DFT results

Compound, Case, Method, Remark, Result
O in place of one Ru atom in the top plane of the Ru(10-11) surface, O relaxes off the site, r2SCAN+rVV10 on rescaled rev-vdW-DF2 geometries, the same calculation in rev-vdW-DF2 missed its lab check on pure metals, "substitution energy of O for Ru (O referenced to gas-phase H₂O minus H₂, Ru to solid Ru) 0.50 eV; E_seg (vs. equivalent site 4.4 Å deep, negative when this site is preferred) -3.37 eV"
single Zn_Mo defect on a site 4.0 Å under the stepped (321) surface of Mo, -, rev-vdW-DF2, this method missed its lab check on pure metals, Zn-for-Mo substitution energy vs. solid zinc and molybdenum 0.54 eV
I substituting for one Rh atom at a depth of 4.3 Å in Rh(111), -, rev-vdW-DF2, this method missed its lab check on pure metals, "incorporation energy of I in place of Rh (I supplied by gaseous HI minus ½ H₂, displaced atom going to crystalline Rh) 2.24 eV"
W in place of one Si atom 4.5 Å below the Mo/Si-terminated tetragonal MoSi2(110) surface, -, BEEF-vdW on rescaled rev-vdW-DF2 geometries, the same calculation in rev-vdW-DF2 missed its lab check on pure metals, W-for-Si substitution energy vs. solid tungsten and silicon 3.27 eV